First-principles data

GFN1-xTB (tight binding) run on ordered GaP₀.₆As₀.₄ in R3m, no. 160 finished: shear modulus (Hill average) = 35.49 GPa, Young's modulus (Hill average) = 89.82 GPa, elastic constant C11 = 116.7 GPa, elastic constant C12 = 41.51 GPa, elastic constant C13 = 33.51 GPa, elastic constant C33 = 124.1 GPa
MACE-MPA-0 (machine-learned potential) run on TaAg in Cmmm, no. 65 finished: shear modulus (Hill average) = 30.32 GPa, Young's modulus (Hill average) = 84.52 GPa